First-principles data

bare W(110), Al atom (in C2H6Al; bonded to 2 C, and to 4 W of the surface) of reacted AlMe2Cl (split into C2H6Al (on W) and Cl (on W)), coverage 0.88 per nm² / PBEsol ΔSCF on r2SCAN+rVV10 geometries (remark: not checked against measurements; other products may be lower) / Al 2p3/2 CLS (reference: Al bonded to 2 C and Cl in AlMe2Cl gas, WF of the adsorbate-free surface added): -3.14 eV
a single Cr adatom on monolayer MoS2 / HSE06+D3(BJ)//r2SCAN+rVV10 (remark: the same calculation in r2SCAN+rVV10 missed its lab check on metal adatoms) / energy of adsorption from the free atom (negative for stable adsorption): -1.368 eV
face-centered cubic Rh, Ag_Rh defect / RPBE (remark: the same calculation in PBEsol missed its lab check) / elastic dipole P, with P_ij = P δ_ij (positive for expansion of the host): 5.3 eV
low-density a-InGaZnO4 model with ρ = 5.24 g·cm⁻³, O atom (bonded to 2 Ga and 2 Zn; 3.98 Å from the defect) at interstitial H (charge -1; as a hydroxyl; nearest metals In at 2.4 Å, In at 2.5 Å, Zn at 2.6 Å, Zn at 2.8 Å and Ga at 3.1 Å) / HSE06 on r2SCAN geometries (remark: such values missed their lab check; a learned potential made the glass; metals trap two of the electrons, and in HSE06 such forms are almost never as stable as charge +1; includes a lasting rearrangement of the glass) / ¹⁷O quadrupolar coupling constant C_Q: 2.71 MHz
TiSi2 in #70, interstitial Br (Br_i) diffusion, Br on the Si site with that atom kicked out in the ground state, at the highest saddle point for 3D diffusion, where Br has 2 Ti and 6 Si neighbors and host Si is off-lattice / r²SCAN / energy ħω of the lower of the two Br modes transverse to the diffusion path (frozen lattice): 18 meV / higher Br vibrational frequency ħω normal to the jump path in a rigid host lattice: 32 meV
Zn and Si co-doped wurtzite AlN (4.17% and 4.17% of cation sites, respectively), stress-free, Al44Zn2Si2N48 SQS supercell, one configuration / r2SCAN+rVV10 / mean basal-plane Born effective charge of N (⊥ c): -2.53 e / mean Z*_33 of N (3 ∥ c): -2.68 e
surface reaction NBN_ads → BN_ads + N_ads on single-crystal Ru(0001) / harmonic transition-state theory on optB88-vdW//rev-vdW-DF2 (remark: the same calculation in rev-vdW-DF2 missed its lab check on barriers) / log₁₀ of the forward rate constant k_f (s⁻¹) at 200 °C: 0.7 / log₁₀ of the forward rate constant k_f (s⁻¹) at 300 °C: 2.9 / log₁₀ of the forward rate constant k_f (s⁻¹) at 400 °C: 4.4 / common logarithm of the rate constant of the back reaction in s⁻¹ per site, at 300 °C and unit coverages: -0.5
neutral P atom interacting with a neutral Hg atom in vacuum, zero of energy at infinitely separated atoms, lowest electronic state obtained / scalar-relativistic Hartree-Fock (remark: not checked against measurements) / interatomic potential at 1.2 Å: 58.83 eV / interatomic potential at 1.3 Å: 39.19 eV / interatomic potential at 1.4 Å: 26.42 eV / interatomic potential at 1.5 Å: 17.95 eV / interatomic potential at 1.6 Å: 12.29 eV / interatomic potential at 1.8 Å: 5.979 eV
a-Ga-Zn-O (cation ratio Ga:Zn = 5:1), Ga atom (bonded to 5 O; 3.28 Å from the defect) at an O vacancy (charge 0; the missing O was bonded to 2 Ga and 2 Zn; nearest metals Zn at 1.6 Å, Ga at 1.6 Å, Zn at 2.2 Å, Ga at 2.3 Å and Ga at 3.2 Å) / r²SCAN (remark: not checked against measurements; a learned potential made the glass; with the core hole its sign may differ) / initial-state ΔBE(Ga 1s) vs. the Ga mean in the defect-free film: 0.08 eV / Ga 1s binding energy shift in the initial-state approximation, relative to the same atom without the defect: -0.02 eV
gas-phase reaction Si(CH2SiMe3)(OMe)3 → Si(OMe)3 + CH2SiMe3 / a collision-limit estimate on CCSD(T)//PBE0-D3(BJ) (remark: not checked against measurements) / log10 of the upper limit to the high-pressure-limit rate constant (s⁻¹) at 200 °C: -24.6 / log10 of the upper limit to the high-pressure-limit rate constant (s⁻¹) at 300 °C: -16.7 / log10 of the upper limit to the high-pressure-limit rate constant (s⁻¹) at 400 °C: -11.1
dissociation of an isolated SiO(OH) molecule into Si(OH) and O⁻ upon capture of a free electron / CCSD(T)//ωB97X-D3(BJ) (remark: not checked against measurements) / thermochemical onset at 0 K: 4.26 eV
gaseous SeO2Br⁺, singlet, rearranged, cation of: bromodioxoselenium / ωB97X-D3(BJ) / zero-point energy: 0.201 eV